Simulation summary

According to PBEsol, ScGaN2 (P3m1) (at 6 GPa) has a direction-averaged hole mass mh (harmonic mean) of 2.168 m0.
According to HSE06, MgLi2GeS4 (#121) (remark: doubtful) has a direction-averaged hole mass mh (harmonic mean) of 1.474 m0.
At the WC level, 8H-SiC shows a direction-averaged hole mass mh (harmonic mean) of 0.623 m0. Experimentally, SiC (6H, P63mc) has a hole mass of 1 m_e (p-type, Hall measurements).
At the vdW-DF level, GeH8 (#119) (under 1 GPa) (remark: doubtful) shows a direction-averaged hole mass mh (harmonic mean) of 3.797 m0.